[harmonic transition-state theory on rev-vdW-DF2] reaction between surface-bound AlCl and H that leaves Al and HCl adsorbed on the (110) plane of tungsten (remark: this method missed its lab check on barriers): base-10 logarithm of the per-site forward rate constant in s⁻¹ at 200 °C and unit coverages = -10.8, base-10 logarithm of the per-site forward rate constant in s⁻¹ at 300 °C and unit coverages = -6.6, base-10 logarithm of the per-site forward rate constant in s⁻¹ at 400 °C and unit coverages = -3.6, log10 of the site-normalized backward rate constant in s⁻¹ at unit coverages, 300 °C = 12.1
[HSE06 ΔSCF on r2SCAN+rVV10 geometries] fluorinated monoclinic HfO2(001) surface with 7.6 bridging F atoms per nm², surface Hf atom (bonded to 5 O and 2 F; 1.4 Å below the surface's top heavy atom; one of 4 alike) (remark: its lab check passed, but had no case like this; one of several forms of this termination; the surface is metastable, as it has a lower form; its calibration, in a metal, may not carry over; less sure for a transition metal in a compound): hafnium 4f7/2 ionisation energy referred to the vacuum level and calibrated against one measured line = 22.91 eV
[DD-PBE0 on HSE06 geometries] α-alumina, N(O)–H(i) pair, charge -1, spin 1/2, about C1 symmetry, nucleus: H with 2 Al at 1.93 to 1.96 Å and 6 O at 2.02 to 2.04 Å, part of the defect and with the most spin (remark: this charge is never the stable one): ¹H Fermi contact coupling = 1438 MHz, axial component b of the ¹H hyperfine tensor (with A∥ = a + 2b) = 8.25 MHz, net spin within the atom's Voronoi cell = 0.670 electrons
[r2SCAN-D4//ωB97X-D3(BJ)] gas-phase ion-pair formation e⁻ + RhCp(CO)(OH2) → Rh(CO)(OH2)⁺ + Cp⁻ + e⁻ (remark: not checked against measurements; a ground state's spin is unsure): thermochemical threshold at 0 K = 8.37 eV
[PBE0-D3(BJ)] gas-phase reaction BiMe3 + H2O → BiMe2(OH) + CH4 (remark: not checked against measurements): reaction enthalpy at 298 K = -32.1 kJ mol⁻¹, ΔrS(298 K, 1 bar) = 2 J/(mol K)
[DFT-HSE06] hexagonal La2O3 (space group P-3m1), Si on O's site, on the 2d site with 4 La + 3 O neighbours at a mean 2.60 Å (remark: r2SCAN misplaces the host's 4f levels; an unsure finite-size correction; the host's gap may be too narrow): (6+/4+) level relative to the valence band maximum = 3.04 eV, (6+/4+) level's depth below the conduction band minimum = 2.23 eV
[r2SCAN+rVV10//rev-vdW-DF2] the reaction CH3OH* → CH2OH* + H* on Si-terminated NbSi2(10-12) (remark: not checked against measurements): surface reaction energy ΔE, each adsorbate in its own cell = -0.48 eV
[DFT-r2SCAN] Ir (space group Fm-3m), interstitial N, 108-site supercell: net Bader charge of nitrogen = -0.85 e, shortest N-Ir interatomic distance = 1.91 angstrom, N coordination number (CN) = 4, Ω_rel = 10.7 Å3, isotropic elastic dipole P_iso = 25.2 eV
[HSE06-D3(BJ)//r2SCAN+rVV10] otherwise clean Si(001)-2×1, calculated in a cell of four dimers, reaction H* + H* → H2(g) (recombinative desorption) at neighbouring atoms of two dimers in one row (Si-H and Si-H), 1.18 nm² cell (remark: r2SCAN+rVV10 missed its lab check on barriers; a bare dimer is flat rather than buckled in some state; a state with two lone dangling bonds may have a lower, spin-polarized form; an unconfirmed saddle): E_a = 2.23 eV, activation energy of the reverse reaction starting from the adsorbed products = 0.14 eV
[ωB97M-V/SMD//B3LYP-D4] the aqueous oxidation of the Si-Si bond of Si(OSiH3)3-SiH3 (a cluster model of silicon under its native oxide) by H2O2, 3 further explicit waters, etchant at 1 mol/L, one-step oxidation (remark: this method missed its lab check; the change with temperature is unreliable): activation free energy at 80 °C (largest rise from the reactants or any earlier minimum) = 127.5 kJ mol⁻¹, log10 of the reaction rate per bond in 1/s from the Eyring equation at 80 °C with 1 M etchant = -6.0
[r2SCAN+rVV10] wurtzite CoO(0001) with 5.7 bridging OH per nm² (a model of native cobalt oxide), inhibitor layer of acetylacetone (enol) (bound by Hacac + OH* → C5H7O2* + H2O), 1.40 nm² cell, 0.7 molecules per nm²: mean O–Co bond distance between adsorbate and surface = 2.00 angstrom, average Bader partial charge of the largest surface-bound fragment of a molecule = -0.76 e, supercell dipole moment change from the uninhibited surface, positive when the positive end points to the vacuum = 0.33 e Å
[r2SCAN+rVV10] clean (0001) facet of Co, acetylacetone (enol) adsorbed, 0.84 nm² cell: shortest carbon–cobalt distance, from the molecule to the surface = 1.98 angstrom, shortest oxygen–cobalt distance, from the molecule to the surface = 2.07 angstrom, percentage elongation of the most stretched C-O bond of the adsorbate = 9 %, net Bader charge on the adsorbed molecule = -0.74 e
[CCSD(T)//ωB97X-D3(BJ)] gas-phase ion-pair dissociation e⁻ + PdO(OH) → Pd(OH)⁺ + O⁻ + e⁻ (remark: not checked against measurements): thermochemical threshold at 0 K = 10.45 eV
[harmonic transition-state theory on r2SCAN+rVV10//rev-vdW-DF2] the reaction CH3C(O)CHC(CH2)O* → CH3C(O)CHCCH2* + O* on Si-terminated NiSi2(111) (remark: the same calculation in rev-vdW-DF2 missed its lab check on barriers; the surface itself rearranges): log10(k_f/s⁻¹) at 200 °C = 5.1, log10(k_f/s⁻¹) at 300 °C = 6.4, log10(k_f/s⁻¹) at 400 °C = 7.3, log10 of the site-normalized backward rate constant in s⁻¹ at unit coverages, 300 °C = 6.0
[r2SCAN+rVV10] 6-atom Ti nucleus on a Cu(100) substrate, lowest form found, unreacted with the surface (remark: this method missed its lab check; a larger cell may hold a lower, longer shape; rests on an intact structure that is metastable against reacting with the surface; its magnetic state differs between methods): E_b/n relative to isolated adatoms (positive = attractive) = 0.69 eV, energy required to detach a single atom from the cluster onto the bare surface as an isolated adatom = 0.89 eV, energy per atom relative to the bulk metal = 0.74 eV, cluster binding energy per atom with respect to atoms in vacuum (> 0 if bound) = 4.14 eV, fragmentation energy into adsorbed clusters of 4 and 2 atoms = 0.89 eV, fragmentation energy into adsorbed clusters of 3 and 3 atoms = 0.86 eV
[DFT-r2SCAN] amorphous ternary oxide containing gallium and zinc in a mole ratio of 2 to 1, O atom (bonded to 3 Ga; 3.06 Å from the defect) at an O vacancy (charge 0; the missing O was bonded to 3 Ga; nearest metals Ga at 1.4 Å, Ga at 1.6 Å, Ga at 2.3 Å, Zn at 3.2 Å and Ga at 3.3 Å) (remark: such values missed their lab check; a learned potential made the glass): C_Q(¹⁷O) = 6.44 MHz, asymmetry parameter η of the electric field gradient tensor = 0.16
[DFT-r2SCAN] silicon nitride (space group P6_3/m), β-Si3N4-type structure, in tension along [10-10], other stresses relaxed: transverse strain along [0001] at 15% tensile strain = -0.9 %, transverse strain along [0001] at 17.5% tensile strain = -0.9 %, transverse strain along [0001] at 20% tensile strain = -0.9 %, transverse strain along [0001] at 21.2% tensile strain = -0.9 %, transverse strain along [0001] at 21.6% tensile strain = -0.9 %, transverse strain along [0001] at 21.9% tensile strain = -0.9 %
[r2SCAN+rVV10] clean (001) surface of C54-type TiSi2, reaction C4H10O3P* → C4H10O2P* + O* at a full inhibitor layer of butylphosphonic acid (bound by BuPO3H2 → PC4H10O3* + H*; 3.8 per nm²), 1.57 nm² cell (remark: the slab has a lower form): d_TS(P–O) of the bond cleaved in the reaction = 1.74 angstrom, lower bound on the imaginary frequency of the transition state = 292 1/cm, zero-point energy (ZPE) correction to the activation barrier = -0.07 eV
[PBEsol + Landauer transport] O at the asymmetric 61.9° grain boundary (1 -5 5)/(-7 -1 1) (Σ17) in bcc Mo, lowest arrangement found, 1.41 solute atoms per nm² (remark: the same calculation in r2SCAN missed its lab check on pure metals' clean boundaries; the solute changed the boundary's structure): solute contribution to the specific grain boundary resistance = 0.112 fΩ m², resistance-area product = 1.01 fΩ m², mean probability of electron backscattering into the (1 -5 5) grain for incidence from that grain = 54.6 %, mean probability of electron backscattering into the (-7 -1 1) grain for incidence from that grain = 56.8 %, Landauer–Büttiker conductance per unit area = 0.5511 ×10¹⁵ S/m²
[TASK] V_O near the a-SiO2/a-InGaZnO4 interface, model 2, 3.4 Å into the amorphous InGaZnO4 from interface 2, at a site bonded to 1 Ga + 1 In + 1 Zn (remark: one site in one model; shallow levels aren't counted; includes a wider rearrangement of the stack; a lower structure may be missing): thermodynamically stable charge state with E_F at the valence band maximum of amorphous InGaZnO4 = 2 e, q at E_F = E_CBM of amorphous InGaZnO4 = 0.00 e
[DFT-r2SCAN] Hf0.5Zr0.5O2 in the antipolar Pbca structure with a cation-site Ce doping level of 6.25%, clamped to the polar phase's (111) plane at +2% biaxial strain, in its own lowest orientation, one quasi-random Hf15Zr15Ce2O64 cell (remark: not checked against measurements): relative energy (polar Pca2_1 film = 0) = -1.9 meV per formula unit
[DFT-r2SCAN] a-InGaZnO4 (low density, 5.24 g/cc), O atom (neighbours Ga at 1.81 Å (which has 3 O), Zn at 1.94 Å (4 O), Zn at 1.95 Å (4 O); 2.88 Å from the defect) at an O vacancy (charge +1; the missing O was bonded to 2 Ga and 1 Zn; nearest metals Ga at 1.7 Å, Ga at 1.8 Å, Zn at 3.3 Å, Ga at 3.9 Å and In at 3.9 Å) (remark: not checked against measurements; a learned potential made the glass; this form is never the stable one in HSE06): one-third of the trace of the ¹⁷O hyperfine tensor = -40.9 MHz, ¹⁷O hyperfine principal value (smallest in magnitude) = -30.5 MHz, principal ¹⁷O HFCC (middle in magnitude) = -30.7 MHz, largest-magnitude principal value of the ¹⁷O hyperfine tensor = -61.6 MHz
[B2GP-PLYP-D3(BJ)//ωB97X-D3(BJ)] gaseous NbFCl, name: chlorofluoroniobium (remark: the doublet is spin-contaminated, so the true gap may differ much): E_elec(S = 1/2) − E_elec(S = 3/2) = 0.57 eV
[rev-vdW-DF2 on r2SCAN+rVV10 geometries] hydrogenated amorphous silicon carbonitride (SiCN:H) with 21% H (modelled as Si46N32C26H28), reaction Si-N + H2O → Si-OH + H-N of one molecule with one Si-N bond, at one 1.79 Å bond picked as typical, with the attacked Si bonded to 4 N, and the leaving N to 3 Si at angles of 115° and 124° to the bond (remark: barely checked against measurements; the glass is a bond-switching model; other bonds change too; this glass's gap and easiest reactions may be those of defects; probably about 0.2 eV too low, to judge by coupled cluster on molecules; includes the molecule's move from another atom, where it may react more easily): E_act with respect to the molecule's most favorable state next to the bond = 1.33 eV